crystal & space group & system & method & ΔEf [eV/atom] \\
\hline
ZrWS3Se & - & 2D sheet & DFT (PBEsol) & -0.98 \\
CuCd2O3 & Immm, No. 71 & - & DFT (PBE) & -0.78 \\